DFT results

Compound & Symmetry & Functional & Static ε_r \\
\hline
Ba4B2O6BrCl & P3m1, No. 156 & r2SCAN+D3(BJ)-ATM & 8.6 \\